Calculated properties

TiSi2(001) (Strukturbericht C54, clean surface), surface Ti atom (bonded to 4 Si, and to 2 O and Ru of the adsorbate; level with the adsorbate-free surface's top heavy atom) beside reacted RuO4 (split into O3Ru (on Si and Ti) and O (on Si and Ti)), adsorbed at a surface density of 0.64 × 10¹⁴ per cm²
functional: r²SCAN ΔSCF on r²SCAN+rVV10 geometries
remark: its lab check passed, but had no case like this; the thin slab distorts; the surface is metastable, as it has a lower form; its calibration, in a metal, may not carry over; other products may be lower
Ti 2p3/2 binding energy (referenced to the Fermi level, calibrated to one measured line): 454.30 eV

ZB GaN containing 33.3% zinc and 16.7% niobium (cation basis), fully relaxed Ga24Zn16Nb8N48 supercell, one special quasi-random structure
functional: LDA
remark: not checked against measurements
relative energy (wurtzite phase = 0): 27.8 meV per formula unit

reaction Ru(acac)3* + O* → Ru(acac)2* + CH3C(O)2CHC(CH3)O* on Ru(0001) precovered with 5.0 O per nm², 1.59 nm² cell, acac: acetylacetonate
functional: harmonic transition-state theory on r²SCAN+rVV10//rev-vdW-DF2
remark: the same calculation in rev-vdW-DF2 missed its lab check on clean surfaces' barriers; the barrier may be far too high, as the path may not begin at the reactant's lowest pose; the barrier may be too low, as DFT didn't follow the whole path; DFT didn't follow the whole path; may be too fast, as any rise to the separated fragments isn't counted
log10 of the forward rate constant in site⁻¹ s⁻¹ at 200 °C and unit coverages: -8.4
log10 of the forward rate constant in site⁻¹ s⁻¹ at 300 °C and unit coverages: -4.7
log10 of the forward rate constant in site⁻¹ s⁻¹ at 400 °C and unit coverages: -2.1

aqueous cleavage of the Si-N bond of Si(OH)2-NH in the ring Si(OH)2NH(SiH2NH)3 (a cluster model of silicon nitride) by F⁻, microsolvated by 3 extra waters, 1 mol/L etchant, associative route
functional: ωB97M-V/SMD//B3LYP-D4
remark: this method missed its lab check; ωB97M-V's Si-N barriers are far below those from measured etch rates
gas-phase electronic contribution to ΔG‡ at 25 °C: -81.0 kJ/mol
solvation part of ΔG_act (continuum model, T = 25 °C): 77.6 kJ/mol
zero-point energy contribution to the Gibbs free energy of activation at 25 °C: 11.9 kJ/mol
thermal enthalpy contribution to the Gibbs free energy of activation at 25 °C: -8.4 kJ/mol
entropy term (-TΔS) of the free energy barrier at 25 °C: 75.1 kJ/mol

(bis(trimethylsilyl)amido)diethylindium adsorbed on hydroxylated α-Al2O3(0001), with 15.3 bridging OH per nm², molecularly adsorbed at 0.73 per nm²
functional: r²SCAN+rVV10
surface distortion energy: 0.32 eV
ΔE_def of the adsorbate: 0.86 eV
interaction energy of the deformed adsorbate and surface: -2.72 eV
E_ads,nl (nonlocal dispersion part of the adsorption energy): -0.94 eV

zinc-blende Si0.5Ge0.5, nickel dopant on a silicon site (NiSi), atomically ordered alloy, net magnetization 1 μB/cell (q = -1), 2 μB/cell (q = -2)
functional: HISS + one-dimensional multiphonon theory with HSE06 coupling
remark: the spin is unsure; the carrier changes its orbital on the way; other routes probably dominate; such values missed their lab check badly, and real capture can be far faster
direct NMP electron capture cross section, 300 K, charge state -1: 4.6e-24 cm²

the reaction Hf(NH)I* → Hf(NH)* + I* on Hf/N-terminated HfN(100)
functional: r²SCAN+rVV10//rev-vdW-DF2
remark: the same calculation in rev-vdW-DF2 missed its lab check; the program warned about an electronic state; close to its periodic image, so may depend on the cell's size
activation energy from the adsorbed reactant: 0.83 eV

gas-phase reaction In(iPr-fmd)3 + H2O → In(OH)(iPr-fmd)2 + HiPr-fmd, iPr-fmd: N,N'-diisopropylformamidinato
functional: PBE0-D3(BJ)//ωB97M-V
remark: not checked against measurements; the saddle lies below the separated products; the reactants first form a complex; the barrier from the reactants' complex may be much higher
Δ‡H (one step, 298 K, from separated reactants): -38.7 kJ/mol

gaseous MoF2(NH2)⁻, triplet, anion of: amidodifluoromolybdenum
functional: ωB97X-D3(BJ)
remark: a ground state's spin is unsure
q_Hirshfeld(Mo): 0.06 e
Hirshfeld charge on each F atom: -0.38 e
net Hirshfeld charge on the amido (NH2) group: -0.30 e
Hirshfeld N_α − N_β for the Mo atom: 1.83
Hirshfeld spin population on each F atom: 0.06
Hirshfeld ρ_spin(NH2): 0.05

TiCl4 adsorbed on hydroxylated tetragonal SrTiO3(001), SrO-ended, with 3.3 OH that bridge two Sr and 3.3 lattice OH per nm², coverage 0.83 per nm², intact
functional: r²SCAN+rVV10
remark: the real surface's reconstruction is left out; the surface is metastable, as it has a lower form; a bond of the surface opens
Bader net charge on the adsorbed molecule or its fragments: -0.57 e
VL shift upon adsorption: 2.22 eV

C on S's site in free-standing monolayer WS2 (2H) under 4% biaxial tension
functional: r²SCAN+rVV10
remark: such values missed their lab check
transition level ε(0/-1) measured from the VBM: 1.02 eV
transition level ε(0/-1) measured down from the CBM: 0.00 eV
defect level ε(0/-1) with respect to the vacuum level: -4.67 eV

a-SiO2 (4.1 OH/nm²), reaction [C4H9O3P]H* + MoOCl4 → [C4H9O3P]MoOCl3* + HCl at a full inhibitor layer of butylphosphonic acid (bound by BuPO3H2 + OH* → PC4H10O3* + H2O; 3.4 per nm²), less one molecule per cell,, surface cell area 1.45 nm²
functional: optB88-vdW//r²SCAN+rVV10
remark: not checked against measurements; from a constrained structure, not a true saddle; one patch of a glass that a learned potential made; the products lie above the transition state; the slab has a lower form
transition-state energy relative to the separated reactants: -0.23 eV

gaseous Zn(allyl)Me, name: (allyl)(methyl)zinc
functional: CCSD(T)//ωB97X-D3(BJ)
remark: not checked against measurements
IP_vert: 8.46 eV
first adiabatic ionization energy: 7.93 eV

Al(C2H5)2I adspecies on the Al termination of Al3Ta(110)
functional: r²SCAN+rVV10//rev-vdW-DF2
remark: the same calculation in rev-vdW-DF2 missed its lab check; some starts fell apart, so it may be short-lived
chemisorption or physisorption energy (negative if bound): -1.94 eV
formation energy w.r.t. Al(s) + CH4(g) + HI(g) + H2(g): 0.16 eV

SiHI2 adsorbed on Si-terminated ZrSi2(021) (axes c < a < b)
functional: rev-vdW-DF2
net adsorbate charge (Bader partitioning of the electron density): -0.38 e
Δφ on adsorption at 0.92 nm² per adsorbate: -0.13 eV
ω_max of the adsorbate (harmonic): 1723 cm⁻¹

elementary step MoCl5(ads) + Si(ads) → MoCl4(ads) + SiCl(ads) on the Si-terminated (110) surface of Mo5Si3
functional: harmonic transition-state theory on rev-vdW-DF2
remark: this method missed its lab check on barriers; a bond is so stretched that an adsorbate may be little more than its pieces; further bonds break past the saddle
log10 of the reverse rate constant in s⁻¹ at 300 °C, per site at unit coverages: -6.1